MgRhCu$_{2}$ (space group P4/mmm, No. 123), neutral Mg monovacancy (V$_{Mg}$), supercell size: 32 atoms; DFT-PBEsol; density of states within about 0.4 eV of the Fermi level 0.594 states/eV per atom